At the SCAN level, Nb5Te in Cmmm shows a density of states within about 0.4 eV of the Fermi level of 0.715 states/eV per atom. At the rev-vdW-DF2 level, TaPt₂Se₄STe in Cm, monoclinic shows a density of states within about 0.4 eV of the Fermi level of 0.383 states/eV per atom and an energy of mixing from TaPt2Se5Te and TaPt2S5Te in the Cm structure of 2.735 meV/atom. According to r²SCAN, In substituting for Tl in Li2Tl in Cmcm (1 in 12) has a density of states within about 0.4 eV of the Fermi level of 0.277 states/eV per atom. At the r²SCAN+rVV10 level, CoPd6Zn in P4/mmm shows a density of states within about 0.4 eV of the Fermi level of 0.866 states/eV per atom, a spin polarisation near the Fermi level of -23.37 % and a largest spin moment on one atom of 2.299 μB. According to vdW-DF2, a neutral Mg-on-Cu antisite (14-fold site) in Mg5RhCu4 in P4/mmm (40-atom cell) has a density of states within about 0.4 eV of the Fermi level of 0.318 states/eV per atom. According to GAM, Nb10CuRh in C2/m has a density of states within about 0.4 eV of the Fermi level of 1.069 states/eV per atom. According to HISS, cubic antiperovskite La₃AlN has a density of states within about 0.4 eV of the Fermi level of 0.395 states/eV per atom. According to PBEsol, the V_Au⁰ defect in BaAu₃Si in R3, rhombohedral (35-atom cell) has a density of states within about 0.4 eV of the Fermi level of 0.329 states/eV per atom. At the PBEsol+SOC level, Mg₂Pt₂ZnIn in P4̄m2, tetragonal (remark: doubtful) shows a density of states within about 0.4 eV of the Fermi level of 0.397 states/eV per atom. At the r²SCAN+SOC level, the Mg_Zn defect (site 1 of 2) in Au₈AgZn₅ in I4̄, tetragonal (1 in 10) shows a density of states within about 0.4 eV of the Fermi level of 0.271 states/eV per atom. According to PBEsol, the Sc_Ta defect in hexagonal Ta₂N in P3̄1m, trigonal (1 in 18) has a density of states within about 0.4 eV of the Fermi level of 0.307 states/eV per atom. According to LDA, Ta3Pd2 in I4/mmm has a density of states within about 0.4 eV of the Fermi level of 0.735 states/eV per atom. At the SCAN level, a neutral Ge vacancy (site 3 of 5) in SnGe3 in C2 (36-atom cell) shows a density of states within about 0.4 eV of the Fermi level of 0.199 states/eV per atom. According to v2-sregTM, the Mn_Cu defect in khatyrkite (Al₂Cu) (6.25% Mn) has a density of states within about 0.4 eV of the Fermi level of 0.379 states/eV per atom, a spin polarisation near the Fermi level of -1.66 %, a net spin moment of the cell of 2.716 μB and a largest spin moment on one atom of 2.367 μB. According to r²SCAN+rVV10, Nb₇C₃N₄ in P6̄m2, hexagonal has a density of states within about 0.4 eV of the Fermi level of 0.440 states/eV per atom. At the PBEsol level, the Y_Ga⁰ defect in CaYPd₄Ga₂ in P6̄m2, hexagonal (32-atom cell) shows a density of states within about 0.4 eV of the Fermi level of 0.502 states/eV per atom. According to rVV10, a neutral Se vacancy in TiSnSe2Te2 in P2/m (24-atom cell) has a density of states within about 0.4 eV of the Fermi level of 0.471 states/eV per atom. At the MVS level, GaB₄P₅ in R3m, rhombohedral shows a density of states within about 0.4 eV of the Fermi level of 0.060 states/eV per atom. At the PBEsol level, the V_Ga⁰ defect (site 3 of 4) in YCu₄Ga₈ in C2/m, monoclinic (26-atom cell) shows a density of states within about 0.4 eV of the Fermi level of 0.298 states/eV per atom. At the r²SCAN+SOC level, a two-dimensional structure of TaNbAgS₄ shows a density of states within about 0.4 eV of the Fermi level of 0.391 states/eV per atom. According to HSE06, T′-phase La₂CuO₄ has a density of states within about 0.4 eV of the Fermi level of 0.094 states/eV per atom. At the HSE06 level, a neutral Y vacancy in Y2Sc4Ge3O2 in I4/mmm (33-atom cell) shows a density of states within about 0.4 eV of the Fermi level of 0.308 states/eV per atom. At the MS0 level, the S_Se⁰ defect in ordered ScSe₀.₂₅S₀.₇₅ in Cmmm, orthorhombic (32-atom cell) shows a density of states within about 0.4 eV of the Fermi level of 0.472 states/eV per atom. According to rev-vdW-DF2, the Y_Lu defect in LuCuSi in P6₃/mmc, hexagonal (1 in 8) has a density of states within about 0.4 eV of the Fermi level of 0.392 states/eV per atom.